Simulation summary

Calculations on the band of the symmetric C-H stretch of CH3 bonded to Si (one mode per cell) at the reacting site after the step N-H* + SiMe2(NMe2)2 → N-SiMe(NMe2)2* + CH4 on β-Si3N4(0001) with 6.0 NH2 and 6.0 NH per nm² (1.5 nm² cell) with GGA-PBEsol (remark: such values missed their lab check in r2SCAN+rVV10; the product may have lower forms) yield a harmonic wavenumber of 2938 cm^-1.
Calculations on the gas-phase ligand exchange Ru(C2H5)Cp(CO)2 + Al(CH3)2Cl → RuCpCl(CO)2 + Al(C2H5)(CH3)2 with PBE0-D3(BJ)//ωB97X-D3(BJ) (remark: not checked against measurements) yield a H(products) − H(reactants) at 298 K of 89.8 kJ/mol.
With HSE06 on r²SCAN+rVV10 geometries, we obtain for Hf₀.₅Zr₀.₅O₂ (Pca2₁) doped with Ce at 6.25% of the cation sublattice ((001) film at 0% biaxial strain, one quasi-random Hf15Zr15Ce2O64 cell, uniform polarization reversal through the tetragonal structure) a computed band-gap energy (at the transition state) of 4.20 eV.
With ωB97M-V//ωB97X-D3(BJ), we obtain for F⁻ production by DEA to gas-phase PdOF with PdO as the neutral fragment (remark: not checked against measurements) a thermochemical onset at 0 K of 0.27 eV.
With r²SCAN+rVV10, we obtain for the reaction S-S + HF → S-F + H-S of one molecule with one S-S bond in a-GeS₂ (lowest found in a search over such bonds) (remark: this method missed its lab check on reaction energies; a learned potential made the glass) an E(product) − E(empty glass) − E(free molecule) of 0.85 eV.
With RPBE//r²SCAN+rVV10, we obtain for bare Mo(100) following chlorine adsorption, 1.3 × 10¹⁴ cm⁻² Cl added (0.79 nm² cell) (remark: a rebuilt layer, which a real surface needn't reach; r2SCAN+rVV10 missed its lab check on level shifts; r2SCAN+rVV10's magnetism here may be an artefact) a Φ of 4.14 eV and a Φ(modified) − Φ(unmodified) of 0.23 eV.
With HSE06 hybrid DFT, we obtain for interstitial Ta in wurtzite GaN [P63mc] (in the lowest form on its migration path) (remark: a rival form or path lies close; not checked against measurements) a defect relaxation volume in charge state +2 at EF = E_VBM of 22.5 Å3 and a trace of the relaxation volume tensor for q = +2, EF at the CBM of 34.7 Å3.
With scalar-relativistic r²SCAN, we obtain for a neutral Zr atom interacting with a neutral Te atom in vacuum (lowest electronic state found, relative to the separate atoms) (remark: not checked against measurements) an interaction energy at a separation of 0.8 Å of 610.0 eV, an interaction energy at a separation of 0.9 Å of 383.3 eV and an interaction energy at a separation of 1 Å of 251.9 eV.
With r2SCAN meta-GGA, we obtain for a single Ru atom inserted into an organosilicate glass network (SiCOH) with a 2:3 ratio of methyl groups to Si atoms (charge +1, mean over cells) (remark: the glass is a bond-switching model) a Bader net charge qB of Ru at the top of the migration barrier of 0.77 e, a net spin moment at the migration saddle point of 3 μB, a first-neighbor distance of Ru at the saddle point for migration of 2.05 Å and an elastic strain energy of the glass network at the migration transition state of 0.45 eV.
Calculations on the reaction [C3H9OSi]* + Hf(NMe2)4 → NMe2* + [C3H9OSi]Hf(NMe2)3* (Hf(NMe2)4 = tetrakis(dimethylamido)hafnium) at a full inhibitor layer of methoxytrimethylsilane (bound by SiMe3(OMe) → SiC4H11O* + ½ H2; 2.5 per nm²) on clean Ru(0001) (1.57 nm² cell, gas at 10 Pa) with transition-state theory on r²SCAN+rVV10 (remark: not checked against measurements; from a constrained structure, not a true saddle; with estimated vibrations) yield a log10 of the forward prefactor in s⁻¹ at 250 °C, with the adsorbed state as the initial state of 8.6 and a log10[k(250 °C)/s⁻¹] for the adsorbed precursor state reacting of -1.4.
Calculations on bis(tert-butylimido)bis(dimethylamido)molybdenum adsorbed on a full inhibitor layer of butylphosphonic acid (bound by BuPO3H2 + OH* → PC4H10O3* + H2O; 3.4 per nm²), less one molecule per cell, on amorphous SiO2 with 4.1 OH per nm² (1.45 nm² cell) with optB88-vdW//r²SCAN+rVV10 (remark: not checked against measurements; one patch of a glass that a learned potential made; the slab has a lower form) yield a molecular adsorption energy (negative if bound) of -1.58 eV.
With r²SCAN+rVV10, we obtain for the reaction Cl* + H* → HCl(g) (recombinative desorption) at the two atoms of one dimer (Si-Cl and Si-H) on otherwise clean silicon(001)-2×1, strained by +3.0% in-plane (2.51 nm² cell) (remark: a bare dimer is flat rather than buckled in some state; on this stretched face a flat dimer may be lower) a ZPE(separated products) − ZPE(initial state) of -0.08 eV.
With ωB97M-V//ωB97X-D3(BJ), we obtain for the gas-phase dissociation CrO2⁻ → CrO⁻ + O (remark: not checked against measurements; unsure, as CCSD(T) disagrees; a ground state's spin is unsure) a dissociation energy (T = 0 K) of 6.38 eV.
Calculations on the point defect W_Hf in baddeleyite-type hafnium oxide (charge -2, spin 1, about C1 symmetry, nucleus: O with 2 Hf at 2.00 to 2.09 Å and 1 W at 2.03 Å, 2.03 Å from the atom with the most spin) with HSE06 hybrid DFT (remark: this charge is never the stable one) yield a ¹⁷O A_iso of 3.12 MHz, a ¹⁷O dipolar hyperfine coupling T (A∥ = a_iso + 2T) of 2.35 MHz, a ¹⁷O quadrupolar coupling constant CQ of -2.42 MHz, a nuclear quadrupole coupling asymmetry η of 0.69, a ∫(ρ↑ − ρ↓) dV over the atom's Voronoi cell of 0.080 electrons and a s-projected spin magnetization within the atom's PAW sphere of -0.001 electrons.
With r2SCAN meta-GGA, we obtain for an O atom (bonded to 4 In; 3.39 Å from the defect) at interstitial H (charge -1; as a hydroxyl; nearest metals In at 2.6 Å, Ga at 2.7 Å, In at 2.7 Å, In at 2.7 Å and In at 2.8 Å) in amorphous In-Ga-Zn oxide (In:Ga:Zn = 10:1:1) (remark: such values missed their lab check; a learned potential made the glass; it may ionize in a larger cell; metals trap two of the electrons, and in HSE06 such forms are almost never as stable as charge +1) a ¹⁷O quadrupole coupling C_Q (eQV_zz/h) of 1.38 MHz and an asymmetry parameter of the nuclear quadrupole interaction of 0.23.
Calculations on WCl₆ on clean α-Al₂O₃(0001) (coverage 0.73 per nm², reacted: split into WOCl5 (with O from the surface, on Al) and Cl (on Al), 1 W-Cl bond opened) with RPBE-D3//r²SCAN+rVV10 (remark: not checked against measurements; other products may be lower) yield a reactive adsorption energy E_ads vs. gas-phase adsorbate (more negative = stronger binding) of -3.47 eV.
With optB88-vdW//PBE0-D3(BJ), we obtain for the gas-phase reaction CH3C(CH2)OH → CH2CCH2 + H2O (remark: the same calculation in ωB97M-V missed its lab check on main-group barriers) a ΔH‡ at 298 K for one step of 302.2 kJ/mol.
With r2SCAN meta-GGA, we obtain for an In atom (bonded to 6 O; to 5 O without the defect; 2.68 Å from the defect) at interstitial H (charge -1; as a hydroxyl; nearest metals In at 2.6 Å, Zn at 2.7 Å, In at 2.7 Å, In at 2.7 Å and Zn at 2.8 Å) in amorphous In-Zn mixed oxide with a molar In-to-Zn ratio of 2:1 (remark: such values missed their lab check, which had only other elements; a learned potential made the glass; it may ionize in a larger cell; metals trap two of the electrons, and in HSE06 such forms are almost never as stable as charge +1) a ¹¹⁵In C_Q of 158 MHz and an asymmetry parameter of the nuclear quadrupole interaction of 0.56.
With GGA-PBEsol, we obtain for FE o-phase HfO₂ (Pca2_1) containing clusters of adjacent substitutional La atoms (12.5% of cations) and compensating O vacancies (3.12% of O sites) (stress-free, Hf28La4O62 cell) (remark: not checked against measurements; the polar phase is strongly distorted; uncertain, as one strain is very soft) a BH of 204 GPa and an arithmetic mean of the Voigt and Reuss shear moduli of 82 GPa.
With HSE06 on r²SCAN geometries, we obtain for an O atom (bonded to 1 In and 3 Zn; 3.31 Å from the defect) at interstitial H (charge +1; as a hydroxyl; nearest metals In at 2.5 Å, Zn at 2.5 Å, In at 2.7 Å, In at 2.7 Å and Zn at 2.7 Å) in amorphous In-Ga-Zn oxide (In:Ga:Zn = 1:1:2) (remark: such values missed their lab check; a learned potential made the glass) a ¹⁷O quadrupole coupling C_Q (eQV_zz/h) of 2.43 MHz.
With HSE06 on r²SCAN geometries, we obtain for an O atom (bonded to 2 In and 1 Zn; to 3 In and 1 Zn without the defect; 2.85 Å from the defect) at an O vacancy holding one H (charge +1; as H on metal; the missing O was bonded to 2 In and 2 Zn; nearest metals In at 1.9 Å, Zn at 1.9 Å, In at 2.4 Å, Zn at 2.4 Å and Zn at 3.7 Å) in amorphous InGaZnO_x (In/Ga/Zn molar ratio 2/1/3) (remark: such values missed their lab check; a learned potential made the glass) a ¹⁷O quadrupole coupling C_Q (eQV_zz/h) of -4.84 MHz.
With LAK + Boltzmann transport with a constant mean free path, we obtain for LaRh₃Ga₂ [#191] (r2SCAN structure) (remark: the same calculation in r2SCAN missed its lab check; may not be converged; so anisotropic that a polycrystal's value can lie far from the mean) a Hall carrier concentration nH at 295 K (from the magnitude of the mean RH) of 2.05 ×10²² cm⁻³ and a 295 K Hall mobility per nm of MFP of 2.74 cm²/(V s).
Calculations on the SiH₂(GeH₃)-GeH₃ + 2 HF reaction (aqueous, Si-Ge cleavage, SiGe cluster model) (3 further explicit waters, etchant at 1 mol/L, its parts already together, direct path with no adduct) with r²SCAN-D4/SMD//B3LYP-D4 (remark: this method missed its lab check; ωB97M-V's barriers for Ge and SiGe are far above those from measured etch rates) yield an effective activation Gibbs energy at 25 °C (maximum rise above the lowest preceding minimum, reactants included) of 106.8 kJ/mol and a log10 of the pseudo-first-order Eyring rate constant per bond in s⁻¹ at 25 °C and 1 mol/L preassociated etchant of -5.9.
With r²SCAN-D4//ωB97X-D3(BJ), we obtain for an intermediate in the gas-phase formation of HfClF₃ and AlCl₂F from HfF₄ and AlCl₃ via ligand exchange (singlet, with both the old and the new bonds) (remark: not checked against measurements) a ΔH(298 K) relative to separated reactants of -133.2 kJ/mol.
Calculations on InGaZnO₄:Ge (R3m, 11.1% substitution on the Ga site, [Ge] = 1.4×10²¹ cm⁻³) (crystal with Ga and Zn in separate layers, periodic array of neutral dopants, at the undoped r2SCAN lattice, site symmetry m) with r2SCAN meta-GGA (remark: not checked against measurements; the cell's shape limits the site symmetry) yield an avg. NN bond length at the Ge atom of 1.860 Å, a distance from Ge to its closest neighboring atom of 1.835 Å, a longest bond distance from Ge to its first coordination shell of 1.909 Å, a displacement of the Ge atom from its ideal lattice site of 0.01 Å and an average first-nearest-neighbor (1NN) distance at the host site prior to substitution of 1.932 Å.
Calculations on Mg on Al's site (2.5 Å into the amorphous Al2O3 from the electrode's outer plane; nearest its centre are Mg at 0.0 Å, O at 1.9 Å and O at 2.0 Å) in a stack of amorphous Al2O3 between Mo(110) electrodes with 6.2 more O per nm² with PBEsol on r²SCAN geometries (remark: atoms' shifts narrowly missed their lab check; one small model of the interface; the stack has a lower, rebuilt form) yield a defect-induced Mo 3d core-level binding-energy shift without final-state effects, for an individual atom 3.0 Å from the defect centre of 0.00 eV, a defect-induced Al 2p XPS binding energy shift in the initial-state approximation for the one atom of the lower-valued of 2 types located 3.1 Å from the center of the defect of -0.51 eV, a change in Al 2p binding energy on introducing the defect (initial-state model, single atom, higher in value of 2 kinds of site 3.1 Å from the defect centre) of -0.36 eV, a mean initial-state Mo 3d core-level shift (CLS) in binding energy due to the defect for 2 atoms at 3.2 Å from its centre of 0.03 eV, a defect-induced O 1s core-level binding-energy shift without final-state effects, for an individual atom 3.2 Å from the defect centre of -0.20 eV and a defect-induced Al 2p core-level binding-energy shift without final-state effects, for an individual atom 3.2 Å from the defect centre of -0.20 eV.
With r2SCAN meta-GGA, we obtain for an In atom (bonded to 6 O; 3.58 Å from the defect) at interstitial H (charge +1; as a hydroxyl; nearest metals Ga at 2.6 Å, In at 2.6 Å, Ga at 2.7 Å, In at 2.8 Å and In at 3.0 Å) in amorphous In-Ga-Zn oxide (In:Ga:Zn = 2:3:1) (remark: not checked against measurements; a learned potential made the glass; without the cell's charged background, about 0.2 eV higher per unit of positive charge; with the core hole its sign may differ) an In 1s binding energy shift in the initial-state approximation, relative to the In mean in the pristine film of 0.20 eV and a defect-induced initial-state shift in the In 1s binding energy of the same atom of -0.07 eV.
Calculations on Si-O bond breaking by HF + H₃O⁺ (aqueous, SiO_xN_y cluster model Si(NH₂)₃-OSiH₃) (3 further explicit waters, etchant at 1 mol/L, its parts already together, associative path) with LC-ωPBE-D3(BJ)/SMD//B3LYP-D4 (remark: this method missed its lab check) yield a ΔG_IM4 relative to the sum of the isolated reactants (adduct, T = 25 °C) of -89.2 kJ/mol, a TS5 Gibbs free energy w.r.t. reactants at infinite separation (H transfer, 25 °C) of -79.2 kJ/mol, a Gibbs energy change from the separated reactants to the fifth intermediate (adduct) at 25 °C of -78.4 kJ/mol, a ΔG‡ of the Si-O bond-breaking transition state TS6 with respect to the separated reactants at 25 °C of -70.5 kJ/mol and a Gibbs free energy change from the separated reactants to the product complex at 25 °C of -152.9 kJ/mol.
With HSE06 on r²SCAN+rVV10 geometries, we obtain for layered hexagonal (held flat) Al0.75Sc0.25N with Y on 8.33% of the cation sites (clamped to the wurtzite phase's (0001) plane at -2% biaxial strain, one quasi-random Al32Sc12Y4N48 cell) (remark: this method missed its lab check) a computed band-gap energy (counting any defect levels) of 2.68 eV.
Calculations on HfPtSi [#62] (r2SCAN structure, axes b < a < c) with r²SCAN + Boltzmann transport with a constant mean free path (remark: this method missed its lab check; its Fermi surface is small, so slight doping could change this greatly; the mean Hall coefficient's sign depends on the scattering that is assumed; the bands' parts of the mean Hall coefficient nearly cancel, so unequal scattering could change even its sign) yield an ordinary Hall coefficient for B ∥ a and ωcτ ≪ 1 at 295 K (RH < 0 for electrons) of -91.5 ×10⁻¹⁰ m³/C, an ordinary Hall effect (OHE) coefficient in a weak b-axis magnetic field at 295 K (negative for electrons) of 91.8 ×10⁻¹⁰ m³/C, an ordinary weak-field Hall coefficient at 295 K with the field along the c axis (negative for electron-like carriers) of 90.7 ×10⁻¹⁰ m³/C and an orientationally averaged weak-field ordinary Hall coefficient at 295 K of 30.3 ×10⁻¹⁰ m³/C.
With r²SCAN+rVV10, we obtain for a surface Ge atom (bonded to 4 Ge; 2.0 Å below the surface's top heavy atom; one of 9 alike) of bare Ge(111), with adatoms and rest atoms (2×2) (remark: the real surface's full reconstruction is left out) a Ge-Ge bond length (min) of 2.48 Å and an upper end of the Ge–Ge bond-length range of 2.51 Å.
Calculations on the gas-phase reaction SiCl4 + NH3 → SiCl3(NH2) + HCl with ωB97M-V//PBE0-D3(BJ) yield a molar enthalpy of reaction, Δ_rH_m, at 298 K of 14.5 kJ/mol, a free energy change ΔG for the reaction at 298 K, 1 bar of 8 kJ/mol, a free energy change ΔG for the reaction at 500 K, 1 bar of 4 kJ/mol and a free energy change ΔG for the reaction at 700 K, 1 bar of -2 kJ/mol.